First-principles data

Cs<sub>2</sub>KHSe<sub>2</sub>O<sub>8</sub> [C2/m] by PBEsol (remark: doubtful: the cell and its end members may not have kept one structure) => Cs<sub>3</sub>HSe<sub>2</sub>O<sub>8</sub>–K<sub>3</sub>HSe<sub>2</sub>O<sub>8</sub> mixing energy (C2/m endmembers as reference) 2.118 meV atom⁻¹